DFT results

crystal	system	method	remark	infrared intensity per cell for polarization perpendicular to the surface [km/mol]
α-cristobalite SiO₂(101) surface with 4.9 single silanol groups per nm²	band of the O-H stretch of weakly hydrogen-bonded OH bonded to Si (4 modes per cell) at the reacting site before the step O-MoOCl3* + H2O → O-MoOCl2(OH)* + HCl (earlier: MoOCl4 binds at O-H and loses Cl as HCl), cell area 1.6 nm²	PBEsol	not checked against measurements	150
otherwise unpassivated Si(001)-2×1 surface	band of the bend of SiH bonded to two Si and Sn (the lower in wavenumber of 2 such; one mode per cell) at the reacting site before the step H* + H* → H2(g) (at the two atoms of one dimer (Si-H and Sn-H)), cell area 2.4 nm²	rev-vdW-DF2	not checked against measurements	0.1